{"compound": "fragmentation of a free TaF molecule into Ta⁺ + F⁻ by inelastic electron scattering", "method": "PBE0-D3(BJ)//ωB97X-D3(BJ)", "remark": "not checked against measurements; an atom's spin-orbit lowering may be too small", "thermochemical threshold energy at 0 K [eV]": 10.05}